Simulation summary

PBEsol ΔSCF on r2SCAN+rVV10 geometries predicts that an N atom (in C6H18HfN3; bonded to 2 C and Hf) of the adsorbed product of the step O-H* + HfCp(NMe2)3 → O-Hf(NMe2)3* + CpH on hydroxylated m-HfO2(-111) with terminal and bridging OH coverages of 2.3 and 2.3 nm⁻² (adsorption density 0.76 nm⁻²) (remark: not checked against measurements; the product may have lower forms) has a core-level N 1s binding-energy shift relative to N bonded to 2 C and Hf in gaseous HfCp(NMe2)3, a mean over 3 such atoms of -0.21 eV.

transition-state theory on r2SCAN+rVV10 gives the ligand transfer F* + NbCl5 → Cl* + NbFCl4, which hands Cl to a top Si atom (originally bonded to 3 O and 1 F) on a-SiO2 surface, F surface density 4.1 nm⁻² (in-plane supercell area: 1.45 nm2) (remark: this method missed its lab check on barriers; one patch of a glass that a learned potential made; the surface is metastable, as it has a lower form) a log10 of the reaction rate per free site (s⁻¹) from the gas at 1 Torr and 150 °C of -7.9, a log10 of the reaction rate per free site (s⁻¹) from the gas at 1 Torr and 250 °C of -6.4, a log10 of the reaction rate per free site (s⁻¹) from the gas at 1 Torr and 350 °C of -5.4, a common logarithm of the elementary-step rate constant in s⁻¹ at 150 °C, referenced to the adsorbed state of -3.3, a common logarithm of the elementary-step rate constant in s⁻¹ at 250 °C, referenced to the adsorbed state of -0.4 and a common logarithm of the elementary-step rate constant in s⁻¹ at 350 °C, referenced to the adsorbed state of 1.5.